First-principles data

compound	symmetry	case	functional	remark	nuclear quadrupole coupling constant of ⁴⁵Sc [MHz]	η_EFG
C	Fd3̄m	Sc on a lattice site (ScC), charge 0, spin 1/2, about Cs symmetry, nucleus: Sc with 12 C at 1.86 to 2.64 Å, part of the defect, 1.86 Å from the atom with the most spin	hybrid DFT (HSE06)	not checked against measurements	14.2	0.24